Calculated properties

[hybrid DFT (HSE06)] low quartz (silica), Ge_Si, charge -1, spin 1/2, about C1 symmetry, nucleus: O with 1 Si at 1.58 Å and 1 Ge at 1.81 Å, 1.81 Å from the atom with the most spin (remark: a lower, rearranged state exists): net p spin on the atom (in its PAW sphere) = 0.014 electrons
[hybrid DFT (HSE06)] alpha-Al2O3 [R-3c], interstitial O, charge +1, spin 1/2, about C1 symmetry, nucleus: O with 4 Al at 1.85 to 2.06 Å, 2.2 Å from the atom with the most spin: net p spin on the atom (in its PAW sphere) = 0.121 electrons
[hybrid DFT (HSE06)] IGZO [P2/m], Vac_Ga, Ga and Zn ordered in rows, charge 0, spin 1/2, about C1 symmetry, nucleus: O with 1 O at 1.32 Å and 1 In at 2.34 Å, part of the defect and with the most spin (remark: the state is in doubt): net p spin on the atom (in its PAW sphere) = 0.432 electrons
[hybrid DFT (HSE06)] beta-Si3N4 [P63/m], Sn on Si's site, charge -1, spin 1/2, about Cs symmetry, nucleus: N with 2 Si at 1.68 Å and 1 Sn at 2.03 Å, 2.03 Å from the atom with the most spin (remark: this charge is never the stable one): net p spin on the atom (in its PAW sphere) = 0.108 electrons
[hybrid DFT (HSE06)] bixbyite yttria, N_O, charge 0, spin 1/2, about C1 symmetry, nucleus: N with 4 Y at 2.29 to 2.42 Å, part of the defect and with the most spin: net p spin on the atom (in its PAW sphere) = 0.517 electrons
[hybrid DFT (HSE06)] monoclinic hafnia [P2_1/c], Au_Hf, charge -2, spin 1/2, about C1 symmetry, nucleus: O with 2 Hf at 1.98 to 2.10 Å and 1 Au at 2.06 Å, 2.06 Å from the atom with the most spin: net p spin on the atom (in its PAW sphere) = 0.076 electrons
[hybrid DFT (HSE06)] wurtzite GaN [P63mc], Al on Ga's site next to a vacancy of Ga, charge -1, spin 1, about C1 symmetry, nucleus: N with 3 Ga at 1.92 to 1.93 Å, with the most spin, mean of 2 alike: net p spin on the atom (in its PAW sphere) = 0.535 electrons
[hybrid DFT (HSE06)] wurtzite zinc oxide [P6_3mc], Vac_Zn–N_O complex, charge +1, spin 1, about C1 symmetry, nucleus: N with 1 O at 1.24 Å and 3 Zn at 2.14 to 2.19 Å, part of the defect and with the most spin: net p spin on the atom (in its PAW sphere) = 0.561 electrons
[hybrid DFT (HSE06)] bixbyite In2O3 [Ia-3], Li on In's site, charge -1, spin 1/2, on the In site with 6 O at a mean 2.19 Å, about C1 symmetry, nucleus: O with 3 In at 2.17 to 2.28 Å, with the most spin (remark: this charge is never the stable one): net p spin on the atom (in its PAW sphere) = 0.689 electrons
[hybrid DFT (HSE06)] β-gallium(III) oxide, N_O–N_O complex, charge -1, spin 1/2, on the O site with 3 Ga at a mean 1.87 Å and the O site with 3 Ga at a mean 1.87 Å, about C2h symmetry, nucleus: N with 3 Ga at 1.85 to 1.90 Å, part of the defect and with the most spin, mean of 2 alike (remark: this charge is never the stable one): net p spin on the atom (in its PAW sphere) = 0.333 electrons
[hybrid DFT (HSE06)] quartz-type germania, N_O, charge +1, spin 1, about C1 symmetry, nucleus: O with 2 Ge at 1.73 to 1.76 Å, 2.65 Å from the atom with the most spin (remark: a lower, rearranged state exists): net p spin on the atom (in its PAW sphere) = 0.033 electrons
[hybrid DFT (HSE06)] anatase titanium dioxide, Cu_Ti, charge 0, spin 3/2, about C2v symmetry, nucleus: O with 1 Cu at 2.02 Å and 2 Ti at 2.10 Å, 2.02 Å from the atom with the most spin (remark: a lower, rearranged state exists): net p spin on the atom (in its PAW sphere) = 0.814 electrons